Calculated properties

According to r2SCAN+rVV10, Ge on the S site in hexagonal cadmium(II) sulfide (remark: the spin is unsure) has an on-site magnetic moment of Ge in the 0 charge state, integrated over the PAW sphere of 0.53 Bohr magnetons and an on-site magnetic moment of Ge in the -1 charge state, integrated over the PAW sphere of 0.26 Bohr magnetons.